First-principles data

one-shot HSE06 on r2SCAN+rVV10 orbitals and geometries gives a freestanding ZrO₂ membrane with (-111) faces and 6 cation layers, derived from the monoclinic P21/c polymorph (bare, doped with 1 Al for Zr and 1 F for O per 44 Å² cell, dopants in the second cation layer) (remark: not checked against measurements) an Al solution energy with corundum Al2O3 and HF as sources and monoclinic ZrO₂ and H₂O as sinks of 0.276 eV per Al.